Within DFT (r2SCAN), Hg3Zn5S8 (P3m1) is found to have a me* of 0.14 mₑ.
Within v2-sregTM, CdScInO4 (Imma) is found to have a me* of 0.28 mₑ.
Sn2CdSrO6 (R3) was studied in r2SCAN+D3(BJ)-ATM, where its me* equals 0.27 mₑ.
Al2GaAs3 (R3) was studied in DFT (r2SCAN), where its me* equals 0.13 mₑ.
LaKCsFrI6 (F-43m) was studied in DFT (PBEsol), where its me* equals 2.23 mₑ.
SrBaTe2 (R3m) was studied in DFT (r2SCAN), where its me* equals 0.52 mₑ.
Within DFT (r2SCAN), SnCd2SiP4 (I-42m) (remark: doubtful) is found to have a me* of 0.11 mₑ.
Within HLE17, AlKSiO4 (I-4) is found to have a me* of 0.56 mₑ.
Sr2ZnO2ClBr (I4mm) was studied in DFT (PBEsol), where its me* equals 0.34 mₑ.
Within DFT (r2SCAN), BeCsBr3 (C2/m) is found to have a me* of 0.35 mₑ.
Within mTASK, SnLiRbCl6 (P312) is found to have a me* of 2.96 mₑ.
Within DFT (PBEsol), Na2OsZnC6N6 (Fm-3m) is found to have a me* of 0.74 mₑ.
Within DFT (r2SCAN), NbTl2IO6 (R3m) (remark: doubtful) is found to have a me* of 2.16 mₑ.
Mg3BeS2Se2 (R3m) was studied in DFT (LDA), where its me* equals 0.24 mₑ.
Within r2SCAN+D3(BJ)-ATM, LuNaSb2O6 (R3) is found to have a me* of 0.48 mₑ.
InAl2GaBAs5 (Cm) was studied in r2SCAN+SOC, where its me* equals 0.34 mₑ.